Simulation summary

DFT (r2SCAN) gives a Zn atom (bonded to 3 O and 1 H; to 4 O without the defect; 1.77 Å from the defect) at an O vacancy holding one H (charge +1; as H on metal; the missing O was bonded to 2 In, 1 Ga and 1 Zn; nearest metals Ga at 1.7 Å, Zn at 2.0 Å, In at 2.6 Å, In at 2.9 Å and Ga at 3.2 Å) in amorphous InGaZnO4 of low density (5.53 g/cm³) (remark: not checked against measurements; a learned potential made the glass; without the cell's charged background, about 0.2 eV higher per unit of positive charge; with the core hole its sign may differ) a Zn 1s BE shift (initial state only) vs. mean Zn BE of the defect-free film of 0.80 eV and a Zn 1s binding energy shift in the initial-state approximation, relative to the same atom without the defect of 0.77 eV.
PBE0-D3(BJ) on r2SCAN+rVV10 geometries predicts that one NO molecule in compacted amorphous SiO2 (diffusion bottleneck of a single cell, in an Si7O7 ring, centered 1.9 Å from the closest atom of the guest-free glass, closest contact d(N–O) = 2.23 Å) (remark: not checked against measurements; the glass is a bond-switching model; the search can miss sites where the gas takes an electron or reacts; a lower path may be missing) has a gas permeation barrier, taken as the maximum insertion energy along the easiest path through the glass with respect to the free gas of 2.20 eV and a migration barrier from the lowest-energy site to the highest saddle point on the most favorable path through the glass of 2.01 eV.